Simulation summary

Task: estimate the r²SCAN+rVV10 with HSE06 band edges result for 1L WSi2N4 supported on Pt3Sn(111) (remark: this method failed a lab check: a barrier's change between two contacts, against spectra).
Answer: electron Schottky barrier 1.322 eV and hole Schottky barrier 1.372 eV

Task: estimate the r²SCAN+rVV10 result for Pd(111)/BaO-terminated cubic perovskite-type BaTiO3(001) (remark: this method failed a lab check: a work of adhesion's change between two substrates).
Answer: interfacial cleavage energy 0.85 J m-2, min(W_sep, 2γ_metal) 0.85 J m-2 and Young's contact angle 123 degrees